Simulation summary

Crystal & Symmetry & Functional & Mean electron effective mass [electron masses] \\
\hline
AsSCl & P21/m, monoclinic & r2SCAN+D3(BJ) & 0.45 \\
Li3AgCl4 & I-42m, tetragonal & DFT (PBEsol) & 0.47 \\
Li2TlGaS4 & I-4, tetragonal & DFT (r2SCAN) & 0.38 \\
Cd4ZnTe5 & R3m & AM05 & 0.07 \\